{"compound": "Pb2CdSnTe4", "space_group": "R3m", "system": "at 1.5 GPa", "method": "HSE", "volume [Å³ per atom]": 31}